ZnBeO2 (space group I-42d), temperature: 300, grain: 20, mass of: Zn, mass: 9.0; Boltzmann equation in r2SCAN, with Zn's mass set to 9; relative coherence contribution to the lattice thermal conductivity at 300 K (BTE, r2SCAN, one element's mass changed): 0.66 %; four-phonon scattering fraction for heat-carrying modes at 300 K from the Boltzmann transport equation with r2SCAN and an altered atomic mass for one element: 4.0 %; phonon MFP at 50% κL accumulation at 300 K from the r2SCAN BTE with the atomic mass of one element modified: 87.2 nm; κL along a at 300 K (BTE, r2SCAN, one element's mass modified): 80.26 W/(m·K); b-direction κph at 300 K from the Peierls–Boltzmann equation at the r²SCAN level, with one element assigned a different atomic mass: 80.26 W/(m·K); c-axis lattice thermal conductivity at 300 K from the Boltzmann transport equation in r2SCAN with the atomic mass of one element altered: 71.11 W/(m·K)
W3Al2Si4 (space group C2); r²SCAN; V/N: 13.9 Å³/atom
Sc2SnTe4 (space group Pnma); HSE; magnetization M: 0.00 μB per atom
perovskite CaPbO3; r²SCAN; bulk modulus K: 130 GPa
Ca3PbTi4O12 (space group Pm); HSE; calculated energy gap: 3.06 eV
Ag2GeTe3 (space group Cmc21), (100) surface plane; r2SCAN+rVV10; ionization potential: 5.08 eV
InSbSe4 (space group P2/m); r²SCAN; thermal-conductivity-weighted median phonon mean free path at 300 K from r2SCAN BTE calculations: 29.0 nm; proportion of heat-carrying phonon scattering due to four-phonon interactions in an r2SCAN BTE calculation at 300 K: 5.5 %
Cr2F5 (space group C2/c); Boltzmann equation in r2SCAN+U; relative contribution of phonon coherences to the lattice thermal conductivity at 300 K (BTE, r2SCAN+U): 15.31 %; mean fractional phonon linewidth ⟨Γ/ω⟩ at T = 300 K from r²SCAN+U: 3.4 %
BaAl2Te4 (space group P4/nbm), (310) surface; r2SCAN+rVV10; γ_surf: 0.41 J/m2
KTiNbO5 (space group Pnma); HSE; calculated energy gap: 4.47 eV; vs experiment: band gap 3.6 eV (powder)
CuIn4AlSe8 (space group P-42m); r2SCAN+rVV10; G: 19 GPa; elastic modulus (E): 49 GPa
Sn4Sb2P (space group R-3m); r2SCAN+rVV10; bulk modulus K: 51 GPa